formula  symmetry  case  measured  theory  result
Rb4O  P2/c  -  -  optB86b-vdW  ρ 2.29 g/cm^3; decomposition energy ΔE_d (compound minus competing phases) 0 meV per atom; density of states at the Fermi level 0.43 per eV per atom
NaBi3S5  C2/c  -  -  r2SCAN+rVV10  ρ 5.76 g/cm^3; decomposition energy ΔE_d (compound minus competing phases) 25 meV per atom; cohesive energy of the solid 3.31 eV/atom
Al3Se4  P-3m1  -  -  r2SCAN+rVV10  ρ 4.26 g/cm^3; decomposition energy ΔE_d (compound minus competing phases) 133 meV per atom; cohesive energy of the solid 3.96 eV/atom; density of states at the Fermi level 0.17 per eV per atom
spinel MgRh2O4  -  -  -  r2SCAN  ρ 6.26 g/cm^3; decomposition energy ΔE_d (compound minus competing phases) -8 meV per atom; cohesive energy of the solid 4.92 eV/atom
NaAu2Tl  P63/mmc  -  -  r2SCAN  ρ 11.50 g/cm^3; decomposition energy ΔE_d (compound minus competing phases) 94 meV per atom; cohesive energy of the solid 2.70 eV/atom; density of states at the Fermi level 0.32 per eV per atom
BaCuScTeSe2  Cmcm  -  -  r2SCAN+rVV10  ρ 5.64 g/cm^3; decomposition energy ΔE_d (compound minus competing phases) 40 meV per atom; cohesive energy of the solid 4.66 eV/atom
Sr10Au5Bi2Sb3  I4/mmm  -  -  r2SCAN+rVV10  ρ 7.21 g/cm^3; decomposition energy ΔE_d (compound minus competing phases) 23 meV per atom; cohesive energy of the solid 3.60 eV/atom
TaNb2Sn  Ama2  -  -  r2SCAN  ρ 10.83 g/cm^3; decomposition energy ΔE_d (compound minus competing phases) 2 meV per atom; cohesive energy of the solid 6.20 eV/atom; density of states at the Fermi level 1.24 per eV per atom
SrRh2Sb2  P4/nmm  -  -  r2SCAN  ρ 8.06 g/cm^3; decomposition energy ΔE_d (compound minus competing phases) -25 meV per atom; cohesive energy of the solid 4.34 eV/atom; density of states at the Fermi level 0.50 per eV per atom
PaCoGe  Pnma  -  -  r2SCAN  ρ 10.95 g/cm^3; cohesive energy of the solid 5.55 eV/atom
PbFe2O4  Ama2  -  -  r2SCAN+U  ρ 5.84 g/cm^3; decomposition energy ΔE_d (compound minus competing phases) 46 meV per atom
Ir6Sn5Bi  P31m  -  -  r2SCAN  ρ 13.55 g/cm^3; cohesive energy of the solid 5.27 eV/atom; density of states at the Fermi level 0.311 per eV per atom
Si2B2O7  Pmn21  -  -  r2SCAN  ρ 2.55 g/cm^3; decomposition energy ΔE_d (compound minus competing phases) 94 meV per atom; cohesive energy of the solid 6.46 eV/atom
WSi2  Cccm  treated as non-magnetic  WSi2 (I4/mmm): density 9.9 g/cm³ (300 K)  r2SCAN  ρ 9.91 g/cm^3; cohesive energy of the solid 6.06 eV/atom; density of states at the Fermi level 0.045 per eV per atom
monoclinic ZrO2  P21/c  -  density 5.73 g/cm³ (monoclinic, free from Hf), cohesive energy 7.59 eV per atom (atomization enthalpy at 298 K, from measured heats, thermochemical cycle)  r2SCAN  ρ 5.78 g/cm^3; decomposition energy ΔE_d (compound minus competing phases) -364 meV per atom; cohesive energy of the solid 7.53 eV/atom
MgZn3Ti4O12  R3  -  -  r2SCAN  ρ 4.90 g/cm^3; decomposition energy ΔE_d (compound minus competing phases) 35 meV per atom; cohesive energy of the solid 5.72 eV/atom